{"formula": "Y6AuZn2", "sg": "Immm", "xc": "r²SCAN", "nearest neighbours (Zn–Zn) [Å]": 2.47, "nearest neighbours (Y–Zn) [Å]": 2.89, "nearest neighbours (Y–Au) [Å]": 3.10}